Computed values

SnSb (space group P6/mmm), at 3 GPa by PBEsol → N(E) within ~0.2 eV of E_F 0.488 states/eV per atom, mean magnitude of the group velocity on the Fermi surface 13.95 10⁵ m/s
orthorhombic AuInO (space group Cmme) by PBE+D3(BJ) (remark: doubtful) → N(E) within ~0.2 eV of E_F 0.077 states/eV per atom
orthorhombic Sn2NiCu5 (space group Pmm2), uniaxial strain ε = +2.4% along [001] by LDA → N(E) within ~0.2 eV of E_F 0.341 states/eV per atom, uniaxial stress (+ tensile, − compressive) 1.835 GPa
cubic AuPtCs2O6 (space group Fm-3m), constrained to the Cs2PtAuF6 lattice by PW91 → N(E) within ~0.2 eV of E_F 1.510 states/eV per atom
tetragonal Pt4NiCo2Ir (space group P4/mmm) by LDA → N(E) within ~0.2 eV of E_F 1.565 states/eV per atom, spin polarization P close to the Fermi level -47.18 %, maximum local spin moment 1.685 μ_B
trigonal Nb4BPS2 (space group P-3m1) by vdW-DF-cx → N(E) within ~0.2 eV of E_F 0.511 states/eV per atom
monoclinic VTiTa2C4 (space group C2/m), uniaxial strain ε = +1% along [010] by PBE → N(E) within ~0.2 eV of E_F 0.410 states/eV per atom
Al (aluminum) by LDA → N(E) within ~0.2 eV of E_F 0.386 states/eV per atom, G_VRH 34.49 GPa, Hill-averaged Young's modulus 91.14 GPa, structural energy difference relative to the P63/mmc form -14.95 meV atom⁻¹, VRH Poisson's ratio 0.321, v_L (polycrystal) 6.800 km s⁻¹ [experiment: shear modulus = 25 GPa (approximate), Young's modulus = 70 GPa (thin rod), Poisson's ratio = 0.334, longitudinal speed of sound = 6.42 km/s (298 K)]